formula & space group & method & result \\
\hline
trigonal ordered BaI1.5Br0.5 & P-3m1 & r2SCAN-L & V/N 40 A^3/atom \\
trigonal NbWSi2C4 & P3m1 & PBEsol & formation energy from the elements 0.1 eV atom⁻¹ \\